Simulation summary

Crystal; Space group; Functional; Remark; Energy of mixing ΔE_mix (reference states: ZrNi₂ and ZrIr₂, both in space group Fd-3m) [meV atom⁻¹]
Zr2NiIr3; R-3m; r2SCAN+rVV10; doubtful: it includes the strain energy of another functional's geometry; -76.87
Zr2Ni3Ir; R-3m; PET-OMat-S (machine-learned potential); doubtful: the cell and its end members may not have kept one structure; -76.37